r²SCAN+rVV10 predicts that 4H-SiC(0001̄) with one H per top C atom, after an uptake of 8.1 H nm⁻² (0.98 nm² cell) (remark: a rebuilt layer, which a real surface needn't reach; from a provisional projection; on the hexagonally stacked one of this polytype's two terraces) has an average ICOHP of the intact Si–C back bonds before surface modification (lifted surface Si bonded to 3 added H) of -7.27 eV and a post-modification average ICOHP of the intact back-bonds to C from a raised surface Si coordinated to 3 added H of -6.68 eV.